Relaxed structures from a DFT study of W on Si's site at the C core of the Frank partial of vacancy type in SiC (P63mc)

They can include metastable forms and reference structures, such as a clean host or a free molecule. Learned potentials proposed many of the starting structures, and made any amorphous part.

The defect in the dipole's cell (C360Si359W, charge +1, net moment 1 μB), relaxed in r2SCAN:
720
Lattice="15.9459 -19.0004 0.0069 16.0182 19.0004 0.1043 0 0 12.3107" pbc="T T T"
Si 21.262 -10.875 0.046
C 15.936 -9.073 0.032
C 14.196 -6.488 0.049
C 21.252 -8.991 0.054
Si 19.472 -8.43 0.05
C 19.481 -6.543 0.072
Si 15.983 -5.929 0.067
Si 21.236 -5.862 0.075
C 16.03 -4.059 0.102
C 21.253 -3.997 0.094
C 10.71 -3.715 0.062
Si 17.795 -3.437 0.109
Si 12.551 -3.34 0.099
C 17.871 -1.564 0.148
C 8.995 2.892 0.118
Si 10.747 3.764 0.148
Si 21.248 3.988 0.146
Si 16.033 4.057 0.15
C 10.693 5.616 0.114
Si 7.119 5.767 0.066
C 21.275 5.849 0.106
C 16.01 5.93 0.122
Si 12.464 6.382 0.116
Si 17.771 6.57 0.114
C 7.126 7.666 0.065
C 12.47 8.258 0.096
C 17.768 8.462 0.091
Si 10.663 8.69 0.086
Si 15.992 9.078 0.091
C 10.664 10.568 0.065
C 12.687 -1.511 0.179
Si 10.979 -0.872 0.216
Si 16.132 -0.935 0.157
Si 21.357 -0.913 0.15
C 16.122 0.93 0.189
Si 14.388 1.551 0.2
Si 19.538 1.551 0.22
C 14.292 3.41 0.158
C 19.491 3.421 0.154
C 11.03 0.919 0.275
C 21.274 0.916 0.302
Si 9.216 1.055 0.334
W 6.508 0.323 1.153
C 25.258 0.461 1.346
C 7.999 -3.347 1.412
C 2.629 -2.907 1.45
Si 4.458 -2.323 1.427
C 4.486 -0.374 1.373
Si 0.786 0.326 1.431
C 16.784 -16.751 1.475
C 18.618 -14.195 1.526
C 13.233 -14.037 1.503
Si 15.03 -13.486 1.516
C 15.042 -11.569 1.545
C 9.731 -11.101 1.519
Si 13.285 -10.823 1.537
C 7.945 -8.393 1.502
Si 11.515 -8.151 1.539
C 6.164 -5.686 1.48
Si 7.972 -5.253 1.465
Si 24.227 -1.102 1.54
C 30.893 -0.305 1.541
Si 27.185 0.532 1.48
C 6.372 2.41 1.516
Si 2.661 2.884 1.478
Si 20.399 -13.501 1.557
C 20.401 -11.578 1.578
Si 18.605 -10.99 1.565
C 18.597 -9.092 1.583
C 13.266 -8.931 1.555
C 23.925 -8.741 1.602
Si 16.829 -8.454 1.578
Si 22.118 -8.3 1.598
C 16.844 -6.566 1.603
C 22.118 -6.433 1.611
C 11.521 -6.268 1.556
Si 18.61 -5.934 1.614
Si 13.341 -5.834 1.589
Si 23.866 -5.707 1.601
C 18.646 -4.062 1.641
C 13.397 -3.983 1.634
C 23.844 -3.888 1.598
Si 15.183 -3.418 1.646
Si 20.396 -3.403 1.642
Si 9.816 -3.028 1.6
Si 25.497 -2.974 1.593
C 29.111 -2.932 1.568
C 27.365 2.521 1.564
Si 29.186 3.027 1.578
Si 8.059 3.376 1.634
Si 23.877 3.799 1.577
C 8.04 5.255 1.621
C 23.932 5.645 1.589
Si 25.753 6.001 1.602
Si 9.786 6.118 1.646
Si 20.414 6.505 1.643
C 9.8 7.994 1.628
Si 7.983 8.385 1.607
C 15.124 8.423 1.634
C 20.417 8.388 1.622
Si 23.994 8.717 1.609
Si 13.331 8.945 1.631
Si 18.655 9.074 1.625
C 13.32 10.844 1.608
C 18.641 10.973 1.607
Si 11.512 11.303 1.603
Si 22.201 11.403 1.604
Si 16.857 11.631 1.605
C 11.497 13.217 1.59
C 16.841 13.554 1.585
Si 13.218 14.09 1.582
Si 18.637 14.166 1.579
Si 14.971 16.756 1.557
C 15.273 -1.553 1.693
C 20.489 -1.543 1.683
Si 13.547 -0.916 1.715
Si 18.731 -0.937 1.691
C 13.556 0.926 1.746
C 18.694 0.928 1.748
Si 16.957 1.562 1.727
C 11.677 3.324 1.7
C 16.894 3.438 1.692
C 22.092 3.359 1.689
Si 13.413 3.993 1.692
Si 18.641 4.055 1.689
C 13.372 5.843 1.661
C 18.64 5.93 1.657
Si 15.127 6.538 1.657
C 9.921 -1.182 1.767
Si 11.82 1.511 1.794
Si 22.167 1.514 1.88
C 8.716 -0.103 2.033
C 7.313 -0.661 2.645
Si 24.478 1.275 2.832
Si 7.181 -2.598 2.93
Si 3.55 0.306 2.935
C 14.041 -16.691 3.008
Si 15.871 -16.095 3.019
Si 12.381 -13.298 3.046
Si 8.849 -7.861 3.042
C 8.834 -5.961 3.022
Si 5.307 -4.97 3.013
C 5.341 -3.02 2.979
C 1.711 -0.323 2.963
C 28.059 -0.269 3.042
C 3.59 2.243 3.008
C 15.913 -14.171 3.051
Si 17.709 -13.551 3.068
C 17.717 -11.633 3.097
C 12.384 -11.385 3.072
Si 15.941 -10.967 3.089
Si 21.262 -10.874 3.127
Si 10.637 -10.573 3.061
C 15.935 -9.072 3.11
C 21.252 -8.99 3.132
C 10.601 -8.681 3.071
Si 14.178 -8.366 3.101
Si 19.472 -8.43 3.128
Si 24.799 -8.035 3.142
C 14.196 -6.488 3.126
C 19.481 -6.543 3.149
C 24.801 -6.166 3.139
Si 15.983 -5.929 3.144
Si 10.662 -5.578 3.093
Si 26.522 -5.265 3.136
C 10.705 -3.708 3.139
Si 22.991 -3.314 3.137
C 26.494 -3.335 3.129
Si 28.158 -2.332 3.102
C 23.154 -1.418 3.111
Si 29.958 0.357 3.076
Si 5.393 2.957 3.059
C 24.697 3.093 3.095
Si 26.543 3.324 3.113
C 5.377 4.9 3.095
C 26.601 5.246 3.137
Si 23.074 6.326 3.14
C 7.126 7.667 3.146
C 23.076 8.201 3.147
C 10.664 10.568 3.144
C 21.302 10.84 3.145
C 15.974 10.981 3.148
Si 14.175 11.554 3.143
Si 19.536 11.578 3.143
C 14.148 13.495 3.124
C 19.524 13.499 3.123
Si 15.928 14.187 3.12
C 15.903 16.117 3.099
Si 17.725 16.748 3.089
Si 21.236 -5.862 3.153
C 16.03 -4.058 3.179
C 21.253 -3.997 3.172
Si 17.795 -3.437 3.186
Si 12.548 -3.339 3.175
C 17.87 -1.564 3.225
Si 16.131 -0.935 3.233
Si 21.358 -0.913 3.227
C 8.981 2.875 3.193
C 14.292 3.41 3.235
C 19.491 3.421 3.232
Si 10.737 3.757 3.227
Si 21.248 3.988 3.223
Si 16.033 4.057 3.227
C 10.689 5.611 3.192
Si 7.118 5.768 3.151
C 21.275 5.849 3.184
C 16.009 5.93 3.199
Si 12.461 6.38 3.196
Si 17.771 6.57 3.192
C 12.469 8.257 3.174
C 17.768 8.462 3.169
Si 10.663 8.69 3.165
Si 21.32 8.95 3.157
Si 15.992 9.078 3.169
C 12.675 -1.51 3.251
Si 10.963 -0.876 3.296
C 11.019 0.913 3.35
C 16.12 0.93 3.264
Si 14.385 1.551 3.275
Si 19.539 1.551 3.297
C 21.275 0.916 3.38
Si 9.206 1.035 3.457
C 4.468 -0.358 4.445
Si 6.279 0.268 4.35
C 25.258 0.461 4.424
Si 7.972 -5.251 4.548
C 7.999 -3.347 4.499
C 2.625 -2.904 4.527
Si 4.449 -2.317 4.507
Si 0.78 0.326 4.511
C 16.781 -16.751 4.553
C 18.616 -14.196 4.605
C 13.233 -14.038 4.581
Si 15.03 -13.487 4.594
Si 20.398 -13.5 4.638
C 15.042 -11.569 4.623
C 9.73 -11.101 4.597
Si 18.604 -10.989 4.644
Si 13.285 -10.823 4.615
C 13.266 -8.93 4.632
C 7.945 -8.393 4.581
Si 11.515 -8.151 4.616
C 11.52 -6.266 4.632
C 6.164 -5.685 4.559
C 29.11 -2.932 4.646
Si 24.227 -1.102 4.617
C 30.89 -0.305 4.619
Si 27.185 0.532 4.558
C 6.336 2.298 4.572
C 27.365 2.521 4.642
Si 2.658 2.884 4.556
Si 14.97 16.755 4.635
C 20.399 -11.578 4.659
C 18.597 -9.092 4.66
C 23.925 -8.742 4.681
Si 16.829 -8.454 4.655
Si 22.118 -8.3 4.676
C 16.844 -6.566 4.68
C 22.118 -6.434 4.689
Si 18.61 -5.935 4.691
Si 13.341 -5.833 4.666
Si 23.866 -5.707 4.679
C 18.646 -4.062 4.718
C 13.396 -3.983 4.71
C 23.844 -3.888 4.676
Si 15.182 -3.418 4.723
Si 20.396 -3.403 4.719
Si 9.816 -3.021 4.685
Si 25.497 -2.974 4.671
Si 29.186 3.027 4.656
Si 8.035 3.32 4.714
Si 23.877 3.799 4.655
C 8.028 5.225 4.698
C 23.932 5.645 4.667
C 13.371 5.841 4.738
C 18.64 5.93 4.735
Si 25.753 6.001 4.68
Si 9.779 6.106 4.724
Si 15.126 6.537 4.734
Si 20.414 6.505 4.721
C 9.797 7.986 4.706
Si 7.983 8.383 4.687
C 15.123 8.423 4.712
C 20.416 8.388 4.7
Si 23.993 8.717 4.687
Si 13.331 8.944 4.709
Si 18.655 9.074 4.704
C 13.32 10.843 4.686
C 18.64 10.973 4.686
Si 11.512 11.303 4.681
Si 22.201 11.404 4.682
Si 16.857 11.631 4.683
C 11.497 13.217 4.668
C 16.84 13.554 4.663
Si 13.217 14.09 4.66
Si 18.635 14.168 4.657
C 15.27 -1.553 4.768
C 20.489 -1.543 4.76
Si 13.543 -0.917 4.79
Si 18.731 -0.936 4.768
C 13.557 0.926 4.82
C 18.693 0.928 4.825
Si 16.957 1.562 4.803
C 11.675 3.319 4.775
C 16.894 3.438 4.769
C 22.092 3.359 4.767
Si 13.41 3.991 4.768
Si 18.641 4.054 4.766
C 9.934 -1.182 4.867
Si 11.818 1.504 4.868
Si 22.166 1.514 4.958
C 8.751 -0.069 5.107
C 7.272 -0.56 5.664
Si 24.478 1.275 5.91
Si 7.174 -2.522 5.981
C 1.711 -0.325 6.041
Si 3.545 0.308 6.015
C 14.04 -16.691 6.086
Si 15.87 -16.096 6.097
C 15.912 -14.171 6.129
Si 17.709 -13.552 6.146
Si 12.381 -13.298 6.124
C 12.384 -11.385 6.149
Si 10.637 -10.573 6.139
C 10.601 -8.681 6.148
Si 8.849 -7.86 6.12
C 8.836 -5.96 6.1
Si 5.311 -4.958 6.089
C 5.343 -3.008 6.052
C 28.059 -0.269 6.12
C 3.581 2.24 6.089
Si 5.391 2.921 6.123
C 17.716 -11.635 6.175
Si 15.941 -10.968 6.167
Si 21.263 -10.877 6.205
C 15.936 -9.073 6.187
C 21.252 -8.992 6.21
Si 14.179 -8.367 6.178
Si 19.473 -8.431 6.206
Si 24.799 -8.036 6.22
C 14.197 -6.488 6.203
C 19.481 -6.544 6.227
C 24.801 -6.166 6.217
Si 15.983 -5.929 6.222
Si 21.236 -5.863 6.231
Si 10.663 -5.578 6.171
Si 26.522 -5.265 6.213
C 21.253 -3.997 6.25
C 10.709 -3.711 6.218
Si 22.991 -3.314 6.214
C 26.494 -3.336 6.207
Si 28.158 -2.332 6.18
C 23.154 -1.418 6.188
Si 29.957 0.357 6.155
C 24.697 3.092 6.173
Si 26.543 3.324 6.191
C 5.38 4.878 6.165
C 26.601 5.246 6.215
Si 7.116 5.755 6.226
Si 23.074 6.326 6.217
C 7.127 7.659 6.222
C 23.076 8.2 6.224
C 17.768 8.462 6.247
Si 10.661 8.686 6.242
Si 21.32 8.95 6.235
Si 15.992 9.078 6.246
C 10.664 10.566 6.222
C 21.303 10.842 6.224
C 15.974 10.981 6.226
Si 14.175 11.554 6.221
Si 19.537 11.581 6.221
C 14.148 13.495 6.202
C 19.528 13.504 6.2
Si 15.927 14.187 6.198
C 15.902 16.117 6.177
Si 17.723 16.748 6.168
C 16.031 -4.059 6.255
Si 17.795 -3.437 6.263
Si 12.55 -3.339 6.253
C 17.871 -1.564 6.301
C 12.686 -1.512 6.332
Si 16.132 -0.935 6.308
Si 21.357 -0.913 6.305
C 16.121 0.93 6.34
C 8.985 2.867 6.273
C 14.291 3.409 6.311
C 19.491 3.421 6.309
Si 10.734 3.751 6.304
Si 21.248 3.988 6.301
Si 16.032 4.056 6.304
C 10.689 5.607 6.269
C 21.275 5.849 6.262
C 16.009 5.929 6.277
Si 12.46 6.378 6.273
Si 17.77 6.57 6.27
C 12.469 8.255 6.251
Si 10.976 -0.873 6.377
C 11.036 0.916 6.435
Si 14.387 1.55 6.35
Si 19.538 1.551 6.374
C 21.274 0.916 6.457
Si 9.221 1.028 6.537
Si 6.338 0.239 7.384
C 4.487 -0.357 7.511
C 25.258 0.461 7.502
C 16.781 -16.752 7.632
C 6.166 -5.68 7.634
Si 7.972 -5.235 7.618
C 8 -3.323 7.56
C 2.628 -2.903 7.605
Si 4.453 -2.311 7.58
Si 0.783 0.325 7.59
Si 27.184 0.532 7.636
C 6.346 2.288 7.646
Si 2.657 2.881 7.635
C 18.616 -14.198 7.683
C 13.232 -14.038 7.658
Si 15.029 -13.487 7.672
Si 20.402 -13.513 7.711
C 15.042 -11.569 7.7
C 20.401 -11.586 7.735
C 9.73 -11.101 7.674
Si 18.606 -10.993 7.721
Si 13.285 -10.823 7.693
C 18.598 -9.094 7.738
C 13.267 -8.931 7.71
Si 16.83 -8.455 7.733
C 7.945 -8.393 7.657
Si 11.516 -8.151 7.693
C 11.523 -6.269 7.709
Si 13.342 -5.835 7.743
Si 25.497 -2.974 7.749
C 29.11 -2.932 7.724
Si 24.227 -1.102 7.695
C 30.892 -0.306 7.698
C 27.365 2.521 7.72
Si 29.186 3.027 7.734
Si 23.877 3.799 7.733
C 23.932 5.645 7.744
C 11.497 13.216 7.746
C 16.841 13.555 7.74
Si 13.217 14.089 7.738
Si 18.637 14.17 7.735
Si 14.97 16.755 7.714
C 23.925 -8.744 7.758
Si 22.119 -8.301 7.753
C 16.844 -6.566 7.758
C 22.118 -6.434 7.766
Si 18.61 -5.935 7.769
Si 23.866 -5.707 7.757
C 18.646 -4.062 7.796
C 13.4 -3.985 7.786
C 23.844 -3.888 7.754
Si 15.185 -3.419 7.8
Si 20.396 -3.403 7.797
Si 9.819 -3.019 7.76
C 15.279 -1.554 7.845
C 20.489 -1.543 7.837
Si 18.73 -0.937 7.845
Si 8.035 3.314 7.787
C 16.894 3.438 7.846
C 22.092 3.358 7.844
Si 13.412 3.992 7.846
Si 18.641 4.054 7.844
C 8.028 5.221 7.776
C 13.372 5.842 7.816
C 18.64 5.93 7.812
Si 25.753 6.001 7.758
Si 9.778 6.103 7.8
Si 15.127 6.537 7.812
Si 20.414 6.505 7.798
C 9.797 7.984 7.783
Si 7.983 8.38 7.762
C 15.123 8.423 7.789
C 20.416 8.388 7.778
Si 23.993 8.717 7.764
Si 13.331 8.944 7.786
Si 18.655 9.074 7.781
C 13.32 10.843 7.764
C 18.641 10.974 7.763
Si 11.512 11.302 7.758
Si 22.202 11.408 7.759
Si 16.858 11.632 7.76
C 9.947 -1.184 7.948
Si 13.556 -0.917 7.866
C 13.568 0.926 7.899
C 18.693 0.927 7.903
Si 11.834 1.508 7.944
Si 16.957 1.561 7.88
C 11.678 3.322 7.853
Si 22.166 1.514 8.035
C 8.757 -0.088 8.191
C 7.291 -0.571 8.743
Si 24.477 1.275 8.988
C 5.348 -3.008 9.128
Si 7.182 -2.526 9.055
C 1.721 -0.325 9.119
Si 3.564 0.305 9.085
C 14.04 -16.691 9.164
Si 15.87 -16.096 9.175
C 15.912 -14.171 9.207
Si 17.709 -13.552 9.223
Si 12.381 -13.298 9.202
C 12.384 -11.384 9.227
Si 15.941 -10.968 9.245
Si 10.637 -10.572 9.216
C 10.602 -8.681 9.226
Si 8.849 -7.859 9.195
C 8.837 -5.959 9.171
Si 10.666 -5.581 9.246
Si 5.313 -4.957 9.165
C 28.059 -0.269 9.198
Si 29.958 0.357 9.233
C 3.587 2.237 9.167
Si 5.398 2.911 9.193
C 5.383 4.872 9.244
Si 17.727 16.749 9.246
C 17.716 -11.635 9.252
Si 21.264 -10.878 9.279
C 15.936 -9.073 9.265
C 21.252 -8.992 9.287
Si 14.179 -8.367 9.256
Si 19.473 -8.431 9.283
Si 24.799 -8.036 9.297
C 14.197 -6.488 9.281
C 19.481 -6.544 9.305
C 24.801 -6.166 9.295
Si 15.983 -5.929 9.3
Si 21.236 -5.862 9.308
Si 26.522 -5.265 9.291
C 16.03 -4.059 9.334
C 21.252 -3.997 9.327
C 10.716 -3.716 9.291
Si 17.795 -3.437 9.341
Si 12.556 -3.341 9.329
Si 22.991 -3.314 9.292
C 26.494 -3.335 9.285
Si 28.158 -2.332 9.258
C 23.154 -1.418 9.266
C 24.697 3.092 9.25
Si 26.543 3.324 9.268
C 26.601 5.246 9.292
C 10.689 5.608 9.347
Si 7.117 5.755 9.3
C 21.275 5.849 9.339
Si 23.074 6.326 9.295
Si 12.461 6.379 9.35
Si 17.771 6.57 9.347
C 7.127 7.659 9.299
C 23.076 8.201 9.302
C 12.469 8.256 9.329
C 17.768 8.462 9.324
Si 10.661 8.687 9.319
Si 21.321 8.951 9.312
Si 15.992 9.078 9.324
C 10.664 10.566 9.299
C 21.304 10.843 9.3
C 15.975 10.982 9.303
Si 14.175 11.554 9.298
Si 19.538 11.582 9.298
C 14.148 13.495 9.28
C 19.529 13.504 9.278
Si 15.929 14.188 9.276
C 15.905 16.118 9.255
C 17.872 -1.564 9.38
C 12.702 -1.515 9.405
Si 11.001 -0.875 9.444
Si 16.133 -0.936 9.388
Si 21.357 -0.913 9.383
C 16.123 0.929 9.421
Si 14.39 1.55 9.431
C 8.989 2.867 9.351
C 14.293 3.409 9.389
C 19.491 3.421 9.387
Si 10.739 3.754 9.38
Si 21.248 3.988 9.379
Si 16.033 4.057 9.382
C 16.01 5.929 9.354
C 11.052 0.916 9.506
C 21.274 0.916 9.535
Si 19.538 1.551 9.452
Si 9.243 1.033 9.598
Si 6.353 0.231 10.462
C 8.012 -3.341 10.632
C 4.506 -0.363 10.59
C 25.258 0.461 10.579
C 16.783 -16.751 10.709
C 13.232 -14.037 10.736
Si 15.029 -13.487 10.75
C 7.946 -8.392 10.734
C 6.168 -5.682 10.711
Si 7.976 -5.246 10.692
C 2.632 -2.902 10.683
Si 4.46 -2.316 10.656
Si 0.788 0.326 10.665
Si 27.184 0.532 10.714
C 6.357 2.289 10.738
Si 2.661 2.882 10.711
C 18.617 -14.197 10.759
Si 20.4 -13.505 10.783
C 15.042 -11.569 10.778
C 20.4 -11.581 10.809
C 9.731 -11.101 10.752
Si 18.605 -10.991 10.797
Si 13.285 -10.823 10.77
C 18.598 -9.093 10.815
C 13.267 -8.931 10.788
C 23.925 -8.742 10.835
Si 16.829 -8.455 10.811
Si 22.118 -8.3 10.83
Si 11.515 -8.152 10.771
C 16.844 -6.566 10.836
C 22.118 -6.434 10.844
C 11.522 -6.269 10.787
Si 18.61 -5.935 10.846
Si 13.341 -5.834 10.822
Si 23.866 -5.707 10.834
C 23.844 -3.888 10.831
Si 9.832 -3.029 10.83
Si 25.497 -2.974 10.826
C 29.111 -2.932 10.801
Si 24.227 -1.102 10.773
C 30.894 -0.305 10.774
C 27.365 2.521 10.797
Si 29.186 3.027 10.811
Si 23.877 3.799 10.81
C 23.932 5.645 10.822
Si 25.753 6.001 10.835
Si 7.983 8.383 10.838
Si 23.994 8.718 10.842
C 13.32 10.844 10.841
C 18.641 10.974 10.84
Si 11.512 11.303 10.835
Si 22.202 11.406 10.836
Si 16.858 11.632 10.838
C 11.497 13.217 10.823
C 16.842 13.556 10.818
Si 13.218 14.09 10.815
Si 18.639 14.17 10.812
Si 14.972 16.756 10.791
C 18.646 -4.062 10.874
C 13.398 -3.984 10.867
Si 15.184 -3.419 10.879
Si 20.396 -3.403 10.874
C 15.277 -1.554 10.926
C 20.489 -1.543 10.916
Si 13.552 -0.918 10.948
Si 18.731 -0.937 10.924
Si 8.042 3.326 10.863
C 11.68 3.324 10.931
C 16.894 3.438 10.925
C 22.091 3.359 10.922
Si 13.415 3.993 10.924
Si 18.641 4.054 10.921
C 8.029 5.227 10.852
C 13.373 5.843 10.893
C 18.64 5.93 10.89
Si 9.781 6.107 10.877
Si 15.128 6.538 10.889
Si 20.414 6.505 10.876
C 9.798 7.987 10.861
C 15.124 8.423 10.867
C 20.417 8.388 10.855
Si 13.331 8.945 10.863
Si 18.655 9.074 10.858
C 9.984 -1.195 11.001
C 13.565 0.925 10.981
C 18.693 0.928 10.981
Si 11.832 1.511 11.022
Si 16.957 1.562 10.96
Si 22.166 1.514 11.113
C 8.807 -0.128 11.233
C 7.408 -0.619 11.781
Si 7.193 -2.569 12.13
Si 24.478 1.275 12.065
C 14.041 -16.691 12.241
Si 5.313 -4.963 12.243
C 5.353 -3.012 12.205
C 1.722 -0.323 12.194
Si 3.575 0.303 12.163
C 3.592 2.243 12.244
Si 15.871 -16.095 12.252
C 15.913 -14.171 12.284
Si 17.71 -13.551 12.301
Si 12.381 -13.298 12.279
C 17.717 -11.634 12.33
C 12.384 -11.384 12.305
Si 15.941 -10.967 12.322
Si 10.637 -10.573 12.294
C 10.602 -8.681 12.304
Si 14.178 -8.367 12.334
Si 8.849 -7.861 12.273
C 8.836 -5.961 12.252
Si 10.664 -5.582 12.326
Si 28.158 -2.332 12.335
C 23.154 -1.418 12.344
C 28.06 -0.269 12.275
Si 29.959 0.357 12.309
Si 5.394 2.95 12.264
C 24.697 3.093 12.328
Si 26.543 3.324 12.346
C 5.379 4.895 12.318
C 15.906 16.118 12.332
Si 17.729 16.75 12.323
Si 24.799 -8.035 12.375
C 24.8 -6.166 12.372
Si 26.522 -5.264 12.368
Si 22.991 -3.314 12.37
C 26.494 -3.335 12.362
C 26.601 5.246 12.37
Si 23.074 6.326 12.372
C 23.076 8.201 12.379
Si 21.32 8.95 12.389
C 21.303 10.841 12.377
C 15.974 10.981 12.38
Si 14.175 11.554 12.376
Si 19.538 11.58 12.376
C 14.148 13.496 12.357
C 19.529 13.503 12.355
Si 15.929 14.188 12.353
